Calculated properties

We ran r²SCAN on RuSi [No. 221] (strained along the (111) plane normal, no lateral cell relaxation) and found that its minimum eigenvalue of the acoustic tensor at 6% tensile strain is 59.5 GPa.
When TiO$_2$ [No. 136] (rutile structure, shear on the (010) plane in the [001] direction, remaining stresses relaxed to zero) is calculated with r²SCAN (remark: past the first instability in r2SCAN), the lowest Christoffel eigenvalue ρv² over all propagation directions at 3.5% shear strain is 45.5 GPa, the lowest Christoffel eigenvalue ρv² over all propagation directions at 7% shear strain is 44.5 GPa, the lowest Christoffel eigenvalue ρv² over all propagation directions at 14% shear strain is 40.3 GPa, the lowest Christoffel eigenvalue ρv² over all propagation directions at 21% shear strain is 33.1 GPa and the lowest Christoffel eigenvalue ρv² over all propagation directions at 31.5% shear strain is 9.8 GPa.
We ran r²SCAN on TaSi$_2$ [No. 180] (C40 phase, under uniaxial tensile stress along [0001]) and found that its minimum eigenvalue of the acoustic tensor at 10% tensile strain is 87.6 GPa and its minimum eigenvalue of the acoustic tensor at 15% tensile strain is 57.9 GPa.
We ran r²SCAN on ZnTe [No. 216] ([111] tensile deformation with full transverse and shear relaxation) and found that its minimum eigenvalue of the acoustic tensor at 12.5% tensile strain is 10.4 GPa.
We ran r²SCAN on PtAl$_2$ [No. 225] (CaF2-type, tensile loading along [111] at a fixed hydrostatic tensile stress of 2 GPa, remaining stresses relaxed, σ and ε referenced to the hydrostatic state) (remark: past the first instability in r2SCAN) and found that its minimum eigenvalue of the acoustic tensor at 17.5% tensile strain is 2.9 GPa, its minimum eigenvalue of the acoustic tensor at 20% tensile strain is 2.3 GPa, its minimum eigenvalue of the acoustic tensor at 22.5% tensile strain is -3.5 GPa and its minimum eigenvalue of the acoustic tensor at 25% tensile strain is -7.4 GPa.
When Os [P63/mmc] (in tension along [2-1-10], other stresses relaxed) is calculated with r²SCAN, the minimum eigenvalue of the acoustic tensor at 10% tensile strain is 86.3 GPa.
When SiC [No. 216] ([211] tensile deformation with full transverse and shear relaxation) is calculated with r²SCAN, the minimum eigenvalue of the acoustic tensor at 15% tensile strain is 68.5 GPa.
We ran r²SCAN on WSi$_2$ [No. 139] (C11b phase, under uniaxial tensile stress along [111]) (remark: past the first instability in r2SCAN) and found that its minimum eigenvalue of the acoustic tensor at 12.5% tensile strain is 74.8 GPa and its minimum eigenvalue of the acoustic tensor at 15% tensile strain is 39.5 GPa.
We ran r²SCAN on AlAs [F-43m] (under a constant hydrostatic pressure of 4 GPa, in tension along [100], other stresses relaxed, stress and strain counted from the hydrostatic state) (remark: past the first instability in r2SCAN) and found that its minimum eigenvalue of the acoustic tensor at 27.5% tensile strain is -1.1 GPa and its minimum eigenvalue of the acoustic tensor at 30% tensile strain is -2.2 GPa.
We ran r²SCAN on BaZrO$_3$ [No. 221] (cubic perovskite, uniaxial tensile stress along [111], all other stress components zero) and found that its minimum eigenvalue of the acoustic tensor at 5% tensile strain is 85.4 GPa.
We ran r²SCAN on InAs [F-43m] (under a constant hydrostatic pressure of 4 GPa, in shear on (111) along [11-2], other stresses relaxed, stress and strain counted from the hydrostatic state) and found that its lowest Christoffel eigenvalue ρv² over all propagation directions at 28% shear strain is 3.5 GPa.
When IrO$_2$ [No. 136] (rutile-type structure, uniaxial tension along [110], other stresses relaxed) is calculated with r²SCAN (remark: past the first instability in r2SCAN), the minimum eigenvalue of the acoustic tensor at 15% tensile strain is 23.7 GPa.
When NiSi [No. 62] (isostructural with MnP, axes chosen so that b < a < c, one-dimensional strain normal to (001), lateral dimensions held constant) is calculated with r²SCAN (remark: the structure may change to another form before the highest stress; past the first instability in r2SCAN), the minimum eigenvalue of the acoustic tensor at 21% tensile strain is -64.8 GPa and the minimum eigenvalue of the acoustic tensor at 30% tensile strain is 21.1 GPa.
When Be [P63/mmc] (in tension along [2-1-10], other stresses relaxed) is calculated with r²SCAN, the minimum eigenvalue of the acoustic tensor at 12.5% tensile strain is 16.8 GPa.